* AgNbZr [I4mm], on the lattice of HfZrAg: r²SCAN mean nearest-neighbor separation 2.987 Å, Nb-site bond length averaged over the 12 nearest neighbours 3.085 Å
* SrAu2Sn [R-3m]: PBEsol C13 38.50 GPa, C33 48.27 GPa, C44 21.20 GPa, Drude plasma energy ħω_p averaged over directions 5.480 eV, unscreened plasma energy in the basal plane 6.415 eV, product of resistivity and electron mean free path, averaged over directions 14.36 10⁻¹⁶ Ω m²
* AgF6PtRb [P312]: DD-PBE0 theoretical band gap Eg 7.11 eV
* IrRu [P-6m2]: r²SCAN average volume per atom 13.9 Å³ per atom
* Cu4Ti3 [I4/mmm], -1% biaxial strain in the (001) plane: PBEsol (remark: without LO-TO splitting) highest phonon wavenumber at q = 0 (without LO–TO splitting) 325 cm-1
* IrAsTe [Pmn21], -1% biaxial strain in the (100) plane: SevenNet-0 (machine-learned potential) (remark: without LO-TO splitting) highest phonon wavenumber at q = 0 (without LO–TO splitting) 212 cm-1
* F6NaOs [R-3m]: r²SCAN (remark: without LO-TO splitting) highest phonon wavenumber at q = 0 (without LO–TO splitting) 689 cm-1
* Li3Ag [Cmmm]: HISS theoretical band gap Eg 0.00 eV
* Co3NiSi8 [Pm-3m], +4.5% biaxial strain in the (110) plane, other dimensions held: PBEsol room-temperature resistivity 15.3 micro-ohm cm
* AuGeZr4 [I422]: HSE06 theoretical band gap Eg 0.00 eV
* beta-tungsten diphosphide, -2% biaxial strain in the (001) plane: r2SCAN+SOC electronic DOS in a window of about ±0.2 eV centered on the Fermi energy 0.153 states/eV per atom, E_strain 15.95 meV atom⁻¹, mean in-plane stress (negative in compression) -8.900 GPa
* Cl8HfTh [I-4m2]: HSE06 theoretical smallest direct gap 4.692 eV